the cesium iron oxide CsFeO<sub>2</sub> (space group I-42d) (transition: Néel) was studied in r²SCAN+U linear response, Monte Carlo, where its AFM transition temperature T_N from linear-response J<sub>ij</sub> equals 820 K.
AsP (space group Cmc2<sub>1</sub>) was studied in r²SCAN+rVV10, where its mass density equals 4.07 g/cm^3, its formation energy ΔE<sub>cp</sub> relative to the most competing phases equals 43 meV atom⁻¹ and its cohesive energy (E<sub>coh</sub>) equals 3.26 eV atom⁻¹.